Simulation summary

According to r2SCAN+rVV10, BiO₄Te (Cc, monoclinic) has a bulk modulus B of 94 GPa.
According to r²SCAN, spinel CdGa₂O₄ (Fd3̄m, cubic) has a shear modulus of 59 GPa and a modulus of elasticity in tension of 159 GPa.